r²SCAN+rVV10//rev-vdW-DF2 predicts that the reaction MoO2(acac)2* → MoO2(CH3C(O)CHC(CH2)O)(acac)* + H* on Mo(321) precovered with 5.4 CO per nm² (1.67 nm² cell, acac: acetylacetonate) (remark: the same calculation in rev-vdW-DF2 missed its lab check on clean surfaces' barriers; the surface itself rearranges; the layer rearranges into a higher form than its reference, and a lower one may exist; the clean surface was searched harder than the layer; it binds differently on the clean surface) has a transition-state energy relative to that on the clean surface, both referenced to the gas phase of 3.04 eV.
optB88-vdW//rev-vdW-DF2 predicts that the reaction N2H4* → NH2NH* + H* on Ru(10-15) precovered with 2.2 tmm per nm² (1.35 nm² cell, tmm: trimethylenemethane) (remark: the same calculation in rev-vdW-DF2 missed its lab check on clean surfaces' barriers; the layer has a lower arrangement that the search missed; counts from the reactant's rearranged layer; the search may have missed a lower arrangement of the layer) has a transition-state energy relative to that on the clean surface, both referenced to the gas phase of 0.11 eV.
r²SCAN+rVV10//rev-vdW-DF2 gives the reaction Ir(MeCp)(chd)* + O* → Ir(cyclo[CH2CHCHCHCHCH])(MeCp)* + OH* on Ir(211) precovered with 7.7 O per nm² (1.82 nm² cell, chd: 1,3-cyclohexadiene) (remark: the same calculation in rev-vdW-DF2 missed its lab check on clean surfaces' barriers; the barrier may be far too high, as the path may not begin at the reactant's lowest pose; it binds differently on the clean surface; the clean surface's cell may differ in width) a transition-state energy relative to that on the clean surface, both referenced to the gas phase of 3.20 eV.
optB88-vdW//rev-vdW-DF2 predicts that the reaction Rh(C2H4)2(acac)* → Rh(CH3C(O)CHC(CH2)O)(C2H4)2* + H* on Rh(111) precovered with 6.4 CH3 per nm² (1.57 nm² cell, acac: acetylacetonate) (remark: the same calculation in rev-vdW-DF2 missed its lab check on clean surfaces' barriers; the barrier may be too high, as the path starts above the reactants' lowest state; it binds differently on the clean surface) has a transition-state energy relative to that on the clean surface, both referenced to the gas phase of 1.78 eV.